LAK on r2SCAN geometries run on amorphous In2O3, In atom (bonded to 5 O; 3.75 Å from the defect) at interstitial H (charge -1; as a hydroxyl; nearest metals In at 2.7 Å, In at 2.9 Å, In at 2.9 Å, In at 3.0 Å and In at 3.2 Å) (remark: such values missed their lab check, which had only other elements; a learned potential made the glass; the structure isn't a minimum in HSE06; it may ionize in a larger cell; metals trap two of the electrons, and in HSE06 such forms are almost never as stable as charge +1; includes a lasting rearrangement of the glass) finished: quadrupole coupling constant C_Q of ¹¹⁵In = -162 MHz
r2SCAN meta-GGA run on a-InGaZnO (In:Ga:Zn = 5:1:3), In atom (neighbours O at 2.00, 2.11, 2.13, 2.22 and 2.46 Å; nearest metal Ga at 2.89 Å; 2.68 Å from the defect) at an O vacancy (charge +2; the missing O was bonded to 2 In and 1 Zn; nearest metals Zn at 2.2 Å, In at 2.3 Å, In at 2.7 Å, Zn at 3.2 Å and In at 3.3 Å) (remark: such values missed their lab check, which had only other elements; a learned potential made the glass) finished: quadrupole coupling constant C_Q of ¹¹⁵In = -371 MHz, asymmetry η_Q of the quadrupole coupling tensor = 0.46
r2SCAN meta-GGA run on amorphous InGaZnO4 of low density (5.53 g/cm³), In atom (bonded to 5 O; to 6 O without the defect; 3.89 Å from the defect) at an O vacancy holding two H (charge 0; as two H on metals; the missing O was bonded to 1 In, 1 Ga and 1 Zn; nearest metals Zn at 2.6 Å, In at 2.6 Å, Ga at 2.7 Å, Zn at 2.9 Å and Zn at 3.2 Å) (remark: such values missed their lab check, which had only other elements; a learned potential made the glass) finished: quadrupole coupling constant C_Q of ¹¹⁵In = 344 MHz, asymmetry η_Q of the quadrupole coupling tensor = 0.22
LAK on r2SCAN geometries run on amorphous ternary oxide containing indium and zinc in a mole ratio of 1 to 3, In atom (with a share of the trapped electrons; neighbours O at 2.07, 2.12, 2.15 and 2.21 Å; nearest metal Zn at 2.84 Å; 2.03 Å from the defect) at an O vacancy (charge 0; the missing O was bonded to 2 In and 2 Zn; nearest metals Zn at 1.6 Å, In at 2.0 Å, Zn at 2.2 Å, In at 2.6 Å and Zn at 2.7 Å) (remark: such values missed their lab check, which had only other elements; a learned potential made the glass; it may ionize in a larger cell; the sign means little, as η is near 1) finished: quadrupole coupling constant C_Q of ¹¹⁵In = 147 MHz, asymmetry η_Q of the quadrupole coupling tensor = 0.94
LAK on r2SCAN geometries run on a-InGaZnO (In:Ga:Zn = 1:1:2), In atom (bonded to 4 O and 1 H; to 5 O without the defect; 1.90 Å from the defect) at an O vacancy holding two H (charge +2; as one H on metal and a hydroxyl; the missing O was bonded to 1 In and 3 Zn; nearest metals Zn at 2.0 Å, Zn at 2.0 Å, In at 2.1 Å, Zn at 2.4 Å and Zn at 3.6 Å) (remark: such values missed their lab check, which had only other elements; a learned potential made the glass) finished: quadrupole coupling constant C_Q of ¹¹⁵In = 192 MHz
r2SCAN meta-GGA run on a-InGaZnO (In:Ga:Zn = 3:1:1), In atom (with a share of the trapped electrons; neighbours O at 2.10, 2.16, 2.16, 2.18 and 2.52 Å; nearest metal Ga at 3.19 Å; 2.14 Å from the defect) at an O vacancy (charge 0; the missing O was bonded to 3 In and 1 Ga; nearest metals In at 2.1 Å, In at 2.1 Å, Ga at 2.2 Å, In at 2.4 Å and In at 2.6 Å) (remark: such values missed their lab check, which had only other elements; a learned potential made the glass; it may ionize in a larger cell) finished: quadrupole coupling constant C_Q of ¹¹⁵In = -173 MHz, asymmetry η_Q of the quadrupole coupling tensor = 0.66
r2SCAN meta-GGA run on amorphous ternary oxide containing indium and gallium in a mole ratio of 3 to 1, In atom (bonded to 5 O at 2.07 to 2.32 Å) (the higher in coupling of 2 such), no defects, quench #4 (remark: such values missed their lab check, which had only other elements; a learned potential made the glass) finished: quadrupole coupling constant C_Q of ¹¹⁵In = 391 MHz, asymmetry η_Q of the quadrupole coupling tensor = 0.64
r2SCAN meta-GGA run on a-InGaZnO (In:Ga:Zn = 10:1:1), In atom (neighbours O at 2.09, 2.13, 2.15, 2.23 and 2.27 Å; H at 1.98 Å; nearest metal In at 3.12 Å; 1.98 Å from the defect) at interstitial H (charge -1; as H on metal; nearest metals In at 2.0 Å, In at 2.0 Å, In at 2.5 Å, In at 3.0 Å and Zn at 3.1 Å) (remark: such values missed their lab check, which had only other elements; a learned potential made the glass; usually not the lowest form at this charge) finished: quadrupole coupling constant C_Q of ¹¹⁵In = 193 MHz, asymmetry η_Q of the quadrupole coupling tensor = 0.36